Crystal; Space group; System; Method; Remark; γ_surf [J/m^2]
Ga₂PAs; P3m1; (112̄0) face, 7.9 Å film; PET-OMAD-S (machine-learned potential); -; 0.67
cubic lithium sulphide; -; (1 1 1) face, 13.2 Å film; DFT-PBEsol; doubtful: it includes the strain energy of another functional's geometry; 0.39
In₂PBi; R3m; (112̄0) face, 8.8 Å film; DFT-PBE; -; 0.28
L10 AuAg; P4/mmm; (110) surface, 10.3 Å film; EAM (force field); -; 1.04
ScYAlN₃; P3m1; (112̄0) face, 9.5 Å film; DFT-r2SCAN; doubtful: it includes the strain energy of another functional's geometry; 2.05
In₂AlPAs₂; Imm2; (0 1 0) face, 6.2 Å film; SCAN; doubtful: it includes the strain energy of another functional's geometry; 0.68
Sn2SSe; R-3m; (11-20) surface, 8.4 Å film; PET-MAD-S 1.6 (machine-learned potential); -; 0.12
BaSeS3; P21/m; (001) surface, 13.6 Å film; SevenNet-l3i5 (machine-learned potential); -; 0.10
Hf₂Ti₂CN; Cmmm; (0 1 0) face, 15.3 Å film; rev-vdW-DF2; doubtful: it includes the strain energy of another functional's geometry; 2.74
antifluorite Na2Se; Fm-3m; (110) surface, 19.3 Å film; DFT-PBE; -; 0.34
TiZrC₂; P4/mmm; (1 1 0) face, 6.8 Å film; PET-OMAD-S (machine-learned potential); -; 1.74
GeSi₂N₄; P2₁/m; (0 1 0) face, 6.0 Å film; DFT-PBE; -; 2.29
NiAl2; P21/m; (010) surface, 7.0 Å film; DFT-PBE; -; 1.11
niobium phosphide; I4₁md; (1 1 0) face, 3.5 Å film; WC; doubtful: it includes the strain energy of another functional's geometry; 2.37
FePt₂Ni; Pmmm; (1 1 0) face, 4.3 Å film; optB88-vdW; doubtful: it includes the strain energy of another functional's geometry; 2.06
Sc₃InN₄; P4/mmm; (1 1 0) face, 11.4 Å film; r²SCAN+D3(BJ)-ATM; -; 1.42